Calculated properties

When a neutral Nb vacancy in trigonal MoNbSSe3 in #156 (24-atom cell) is calculated with GFN1-xTB (tight binding), the density of states within about 0.4 eV of the Fermi level is 0.600 states/eV per atom.